Computed values

When ordered Si₀.₁₂₅Ge₀.₈₇₅ (No. 8) is calculated with BLYP, the density of states within about 0.4 eV of the Fermi level is 0.054 states/eV per atom and the energy of mixing from Si and Ge in the P63/mmc structure is 13.18 meV/atom.

We ran GGA-PBEsol on neutral Y on the Ni site (Y_Ni) in Y₅NiPb₃ (No. 193) (36-atom cell, from the pure elements) and found that its formation energy is 1.8 eV.

When AgAl₇ (No. 166) is calculated with GGA-PBEsol (remark: without LO-TO splitting), the highest zone-center phonon is 326 cm-1.

We ran HSE06 on the (11-20) surface of CaPdSeO6 (P312) (7.5 Å film) and found that its theoretical band gap is 1.9 eV.

We ran r²SCAN on Zn substituting for Au in RbKAuAs (Ama2) (1 in 8) (remark: doubtful) and found that its substitution energy is 1.2 eV.

When NaBa₃SrTa₃O₁₂ (No. 166) is calculated with GGA-PBEsol, the formation energy is -3.0 eV/atom.

We ran r2SCAN+rVV10 on neutral Mo on the Se site (Mo_Se) (site 2 of 5) in TaMo₃S₃Se₅ (No. 156) (36-atom cell) and found that its density of states within about 0.4 eV of the Fermi level is 0.338 states/eV per atom.

When a neutral C interstitial in Ti2PdIn (P4/mmm) (32-atom cell) is calculated with GGA-PBEsol (remark: doubtful: the average over energy may be far from the value at the Fermi level itself, and can even change the other way), the density of states within about 0.4 eV of the Fermi level is 1.082 states/eV per atom.

When the (100) face of nickel(II) telluride (No. 87) (13.6 Å film) is calculated with r²SCAN, the work function is 4.6 eV.

We ran HISS+SOC on Hf₃PdNiCuAl₃ (No. 174) and found that its theoretical band gap is 0.0 eV.

When the (001) face of YRu₄P₂ (No. 136) (5.6 Å film) is calculated with GGA-PBEsol, the surface energy is 2.5 J/m2.

We ran r²SCAN on PbCd₅Se₆ (No. 146) and found that its theoretical widest gap near the Fermi level is 0.921 eV and its theoretical gap between filled and empty levels is 0.921 eV.

We ran GGA-PBEsol on a slab model of the (100) surface of Y₅P₄S (about 9 Å thick ({310} on the underlying cubic axes)) and found that its work function is 3.5 eV.

We ran GAM on Re on the vanadium site (Re_V) (5-fold site) in vanadium pentoxide (No. 2) (1 in 8) and found that its net spin moment of the cell is 2 μB and its largest spin moment on one atom is 0.640 μB.

We ran r²SCAN on Ga substituting for Ni (next to 2 Ag, 4 Cu, 4 Ni and 2 Sn) in Ni8AgCu4Sn3 (Pmmm) (1 in 16) and found that its density of states within about 0.4 eV of the Fermi level is 0.470 states/eV per atom.

When the (110) surface of MnRh5In4 (P4/mmm) (6.7 Å film) is calculated with GGA-PBEsol, the density of states within about 0.2 eV of the Fermi level is 0.729 states/eV per atom, the spin polarisation near the Fermi level is 17.07 % and the largest spin moment on one atom is 3.805 μB.

We ran r²SCAN on the (001) face of LaGa₃ (No. 12) (20.8 Å film) and found that its density of states within about 0.2 eV of the Fermi level is 0.273 states/eV per atom.

When Cu₄MnTe₄ (No. 121) is calculated with r2SCAN+rVV10, the density of states within about 0.4 eV of the Fermi level is 0.460 states/eV per atom, the spin polarisation near the Fermi level is 25.83 % and the largest spin moment on one atom is 4.114 μB.

When Co₂AlSi (No. 225) is calculated with r²SCAN (remark: without LO-TO splitting), the highest zone-center phonon is 377 cm-1.

When an atomically thin sheet of InSbS₃ (No. 12) (2 layers) is calculated with TASK, the electron affinity is 4.1 eV.

When Cl substituting for S (site 1 of 3) in Pb5SnS3Se3 (Pmm2) (1 in 12) is calculated with r2SCAN+rVV10 (remark: doubtful), the substitution energy is -0.5 eV.

When the neutral O interstitial (Oᵢ) in MnNi₁₄As (No. 123) (32-atom cell, from the pure elements) is calculated with r²SCAN, the formation energy is 0.6 eV.

When a neutral Al monovacancy (V_Al) (site 3 of 4) in ordered Sc₀.₃₇₅In₀.₁₂₅Al₀.₅N (No. 6) (48-atom cell, from the pure elements) is calculated with GGA-PBEsol, the formation energy is 9.1 eV.

When Sn on the Ga site (Sn_Ga) in ordered Sc₃In₀.₅Ga₀.₅ (No. 123) (1 in 4) is calculated with GGA-PBEsol, the substitution energy is -0.5 eV.